DFT results

According to r2SCAN, iron on the zinc site in stannite CZTS (sublattice concentration 1/4) has a ΔE$_{sub}$ of 0.75 eV.
At the LDA level, lead on the indium site (site 2 of 2) in trigonal In$_2$Al$_4$N$_5$As in P3m1, trigonal (sublattice concentration 1/8) (remark: doubtful: it includes the strain energy of another functional's geometry) shows a ΔE$_{sub}$ of 2.30 eV.
According to r2SCAN+rVV10, phosphorus on the sulfur site (5-fold site) in orthorhombic lanthanum gold sulfide (LaAuS$_2$) in Pbcm, orthorhombic (sublattice concentration 1/16) (remark: doubtful: it includes the strain energy of another functional's geometry) has a ΔE$_{sub}$ of 2.67 eV.
At the HSE06 level, beryllium on the germanium site in tetragonal GeS$_2$ (germanium disulfide) in I-42d, tetragonal (sublattice concentration 1/10) (remark: doubtful: it includes the strain energy of another functional's geometry) shows a ΔE$_{sub}$ of 1.64 eV.